DFT results

r2SCAN meta-GGA run on La3Zn4Ga4 in Immm finished: number of 4s electrons per gallium atom in filled states = 1.3, occupied Ga 4s band center relative to the Fermi level = -6.32 eV, number of 4p electrons per gallium atom in filled states = 2.8, occupied Ga 4p band center relative to the Fermi level = -2.02 eV
r2SCAN meta-GGA run on LaAuO2 in R-3m finished: density of states effective mass for electrons = 1.2 mₑ, effective DOS Nc (T = 300 K) = 3.4e+19 cm⁻³, energy of the next conduction band above the lowest one = 1.80 eV, effective mass (holes) = 1.8 mₑ, hole density-of-states effective mass = 5.6 mₑ, effective density of states in the valence band at 300 K = 3.3e+20 cm⁻³
r2SCAN meta-GGA run on Zr8C5 in P4332 (remark: metallic, and in good metals electrons carry most of the heat) finished: Pugh ratio (K/G) = 1.55, longitudinal sound velocity = 6.72 km s⁻¹, transverse speed of sound = 3.95 km s⁻¹, mean acoustic wave velocity = 4.38 km s⁻¹, Debye temperature TD = 516 K, theoretical minimum κL = 1.3 W/(m·K)
r2SCAN meta-GGA run on MgGa6Al3 in P21/m finished: elastic stiffness constant C11 = 75.8 GPa, elastic stiffness constant C12 = 58.0 GPa, elastic stiffness constant C13 = 50.5 GPa, elastic stiffness constant C22 = 86.1 GPa, elastic stiffness constant C23 = 55.8 GPa, elastic stiffness constant C33 = 78.3 GPa
r2SCAN meta-GGA run on LiMgVO4 in Cmcm finished: incompressibility = 104 GPa
r2SCAN meta-GGA run on Ba6PdAgAu2 in R3 finished: elastic stiffness constant C15 = -1.1 GPa
r2SCAN meta-GGA run on pyrochlore Y2Zr2O7 finished: mean Bader charge on yttrium atoms = 2.29 e, mean Bader charge on zirconium atoms = 2.68 e, mean Bader charge on oxygen atoms = -1.42 e
r2SCAN meta-GGA run on Mn3Rh in I4/mmm finished: rhodium site moment = 0.04 μ_B
r2SCAN+rVV10 run on C17H16N2O3 in P-1 finished: effective mass of holes at 18° to the ab-plane normal = 3.7 mₑ, hole effective mass at 6° from the b axis = 11 mₑ
r2SCAN meta-GGA run on Fr2AgInF6 in Fm-3m finished: Pugh ratio (K/G) = 3.42, longitudinal sound velocity = 3.10 km s⁻¹, transverse speed of sound = 1.42 km s⁻¹, mean acoustic wave velocity = 1.60 km s⁻¹, Debye temperature TD = 179 K, theoretical minimum κL = 0.46 W/(m·K)
HSE06 hybrid DFT run on C13H11NO5 in P-1 finished: calculated band gap = 3.0 eV
r2SCAN shifted to the HSE06 gap run on Cs2TcClF5 in I4mm finished: ordinary refractive index at 589 nm = 1.57, index of refraction for c-polarized light (589 nm) = 1.64
r2SCAN meta-GGA run on BiO2 in C2/c finished: Pugh ratio (K/G) = 1.73, longitudinal sound velocity = 3.87 km s⁻¹, transverse speed of sound = 2.22 km s⁻¹, mean acoustic wave velocity = 2.46 km s⁻¹, Debye temperature TD = 302 K, theoretical minimum κL = 0.78 W/(m·K)
r2SCAN meta-GGA run on ZrTiCSe in P-3m1 finished: mean atomic volume = 15 Å³/atom
r2SCAN with spin–orbit coupling run on C12H13N3O5 in P-1 finished: magnitude of the valence-band spin splitting = 0.00 meV, valence-band spin-splitting coefficient α = 0.00 eV Å, CB spin splitting = 0.00 meV, conduction-band spin-splitting coefficient α = 0.00 eV Å
r2SCAN with spin–orbit coupling run on chalcopyrite CuBSe2 in I-42d finished: SO split-off energy = 0.17 eV, magnitude of the valence-band spin splitting = 30 meV, valence-band spin-splitting coefficient α = 0.49 eV Å, CB spin splitting = 0.00 meV